compound; symmetry; case; theory; result
MnGeTe₃; R3̄; 2D form, 1-layer slab; r2SCAN+rVV10; "mean nearest-neighbour distance 2.595 angstrom; separation of the outermost nuclei along the surface normal 3.601 angstrom; unit cell dimension a 6.876 angstrom"
Pb₂SnS₃(100); Pmmn; d_slab = 12.4 Å; GGA-PBEsol; "mean nearest-neighbour distance 2.686 angstrom; slab thickness d between the centres of the outermost atoms 10.56 angstrom; min. internuclear distance 2.601 angstrom"
Zr₆AlN(112̄0); R3̄; d_slab = 12.6 Å; r²SCAN; "mean nearest-neighbour distance 2.323 angstrom; slab thickness d between the centres of the outermost atoms 11.57 angstrom; min. internuclear distance 2.084 angstrom"
TiAlN(100); I4̄m2; d_slab = 8.3 Å; r²SCAN; "mean nearest-neighbour distance 2.001 angstrom; slab thickness d between the centres of the outermost atoms 7.185 angstrom; min. internuclear distance 1.957 angstrom"
ordered Ga₀.₆Al₀.₄P₀.₈Sb₀.₂(112̄0); R3m; d_slab = 5.9 Å; HSE; "mean nearest-neighbour distance 2.372 angstrom; slab thickness d between the centres of the outermost atoms 4.973 angstrom; min. internuclear distance 2.315 angstrom"
Ta2Ni3Al; P63/mmc; (10-10) surface, 12.6 Å film; r²SCAN; "mean nearest-neighbour distance 2.482 angstrom; slab thickness d between the centres of the outermost atoms 11.27 angstrom; min. internuclear distance 2.310 angstrom"
Ti₂NbCN₂(100); I4mm; d_slab = 6.1 Å; r²SCAN; "mean nearest-neighbour distance 2.039 angstrom; slab thickness d between the centres of the outermost atoms 4.599 angstrom; min. internuclear distance 1.983 angstrom"
Mo3Zn2N; P4132; (001) surface, 5.0 Å film; r²SCAN; "mean nearest-neighbour distance 2.180 angstrom; slab thickness d between the centres of the outermost atoms 4.100 angstrom; min. internuclear distance 1.991 angstrom"
ordered GaP₀.₂As₀.₄Sb₀.₄(100); I4̄m2; d_slab = 6.2 Å; HSE; "mean nearest-neighbour distance 2.473 angstrom; slab thickness d between the centres of the outermost atoms 4.840 angstrom; min. internuclear distance 2.357 angstrom"
Hf2CN4; P-3m1; (11-20) surface, 7.0 Å film; HSE; "mean nearest-neighbour distance 1.687 angstrom; slab thickness d between the centres of the outermost atoms 5.864 angstrom; min. internuclear distance 1.221 angstrom"
AgCu(001); Cmmm; d_slab = 12.4 Å; r²SCAN; "mean nearest-neighbour distance 2.557 angstrom; slab thickness d between the centres of the outermost atoms 11.24 angstrom; min. internuclear distance 2.379 angstrom"
Zr₄TiIn₃(100); I4/mmm; d_slab = 8.7 Å; r²SCAN; "mean nearest-neighbour distance 3.005 angstrom; slab thickness d between the centres of the outermost atoms 6.796 angstrom; min. internuclear distance 2.900 angstrom"